## tetragonal Al4Ga3AuLa2 (space group P-4m2, tetragonal)
r²SCAN results
density of states at the Fermi energy including spin-orbit interaction: 0.22 per eV per atom

## tetragonal AlNi9Ta2 (space group P4/mmm, tetragonal)
r²SCAN results
density of states at the Fermi energy including spin-orbit interaction: 0.54 per eV per atom
atomisation energy per atom including spin-orbit effects: 5.33 eV atom⁻¹

## RuRhPdPt (space group P4mm)
r²SCAN results
density of states at the Fermi energy including spin-orbit interaction: 0.91 per eV per atom

## Ce2Sn5 (space group Cmmm)
r²SCAN results
density of states at the Fermi energy including spin-orbit interaction: 0.59 per eV per atom

## tetragonal Pt9PdV2 (space group P4/mmm, tetragonal)
r²SCAN results
density of states at the Fermi energy including spin-orbit interaction: 0.96 per eV per atom

## hexagonal RhLaSb (space group P63/mmc, hexagonal)
r²SCAN+rVV10 results
density of states at the Fermi energy including spin-orbit interaction: 1.12 per eV per atom

## WRh4Ir2 (space group C2/m)
r²SCAN results
density of states at the Fermi energy including spin-orbit interaction: 0.89 per eV per atom
atomisation energy per atom including spin-orbit effects: 6.08 eV atom⁻¹

## monoclinic MoAmN3 (space group C2/c, monoclinic)
r²SCAN results
density of states at the Fermi energy including spin-orbit interaction: 0.61 per eV per atom

## orthorhombic AuPd6Cr2 (space group Fmmm, orthorhombic)
r²SCAN results
density of states at the Fermi energy including spin-orbit interaction: 0.93 per eV per atom

## monoclinic SnPd4Y (space group C2/m, monoclinic)
r²SCAN results
density of states at the Fermi energy including spin-orbit interaction: 0.37 per eV per atom

## DyPdSb (space group P63mc)
r²SCAN results
density of states at the Fermi energy including spin-orbit interaction: 0.07 per eV per atom

## orthorhombic AuCoNb (space group Cmcm, orthorhombic)
r²SCAN results
density of states at the Fermi energy including spin-orbit interaction: 0.54 per eV per atom

## orthorhombic Ag3Te2S (space group Cmcm, orthorhombic)
r²SCAN+rVV10 results
density of states at the Fermi energy including spin-orbit interaction: 0.29 per eV per atom

## orthorhombic Zn9Ni2Hf3 (space group Immm, orthorhombic)
r²SCAN results
density of states at the Fermi energy including spin-orbit interaction: 0.40 per eV per atom
atomisation energy per atom including spin-orbit effects: 3.15 eV atom⁻¹

## tetragonal SnNi14Nb (space group P4/mmm, tetragonal)
r²SCAN results
density of states at the Fermi energy including spin-orbit interaction: 0.88 per eV per atom

## Hf4IrAu (space group P4/mmm)
r²SCAN results
density of states at the Fermi energy including spin-orbit interaction: 0.47 per eV per atom

## tetragonal ZnLa5Te4 (space group I4/m, tetragonal)
r²SCAN+rVV10 results
density of states at the Fermi energy including spin-orbit interaction: 0.49 per eV per atom

## tetragonal Pt9Pd2Ni (space group P4/mmm, tetragonal)
r²SCAN results
density of states at the Fermi energy including spin-orbit interaction: 1.41 per eV per atom

## tetragonal AuNiNb2 (space group P4/mmm, tetragonal)
r²SCAN results
density of states at the Fermi energy including spin-orbit interaction: 0.66 per eV per atom

## cubic IrRuHfSc (space group F-43m, cubic)
r²SCAN results
density of states at the Fermi energy including spin-orbit interaction: 0.19 per eV per atom
atomisation energy per atom including spin-orbit effects: 6.63 eV atom⁻¹

## Ac3I2O10 (space group I4/mmm)
r²SCAN results
density of states at the Fermi energy including spin-orbit interaction: 0.12 per eV per atom

## monoclinic Rh2Mn3Te8 (space group C2/m, monoclinic)
r²SCAN+rVV10 results
density of states at the Fermi energy including spin-orbit interaction: 0.32 per eV per atom

## orthorhombic Mo3W2V (space group Cmmm, orthorhombic)
r²SCAN results
density of states at the Fermi energy including spin-orbit interaction: 0.44 per eV per atom

## Zr2AuAl (space group P4/mmm)
r²SCAN results
density of states at the Fermi energy including spin-orbit interaction: 0.85 per eV per atom

## cubic YbNaFr2I6 (space group Fm-3m, cubic)
r²SCAN+rVV10 results
density of states at the Fermi energy including spin-orbit interaction: 0.61 per eV per atom

## orthorhombic SnBa2GeSe5 (space group Cmc21, orthorhombic)
r²SCAN+rVV10 results
density of states at the Fermi energy including spin-orbit interaction: 0.25 per eV per atom

## tetragonal UMnBa2Te6 (space group I4/m, tetragonal)
r²SCAN+rVV10 results
density of states at the Fermi energy including spin-orbit interaction: 0.16 per eV per atom

## hexagonal NiPo (space group P63/mmc, hexagonal)
r²SCAN results
density of states at the Fermi energy including spin-orbit interaction: 0.61 per eV per atom

## rhombohedral AlAu4MgSc2 (space group R-3m, rhombohedral)
r²SCAN results
density of states at the Fermi energy including spin-orbit interaction: 0.40 per eV per atom

## Tl2U2TiSe6 (space group C2/m)
r²SCAN+rVV10 results
density of states at the Fermi energy including spin-orbit interaction: 0.31 per eV per atom

## CaNi9Sn2 (space group P4/mbm)
r²SCAN results
density of states at the Fermi energy including spin-orbit interaction: 0.69 per eV per atom

## orthorhombic In3IrNa (space group Cmmm, orthorhombic)
r²SCAN results
density of states at the Fermi energy including spin-orbit interaction: 0.39 per eV per atom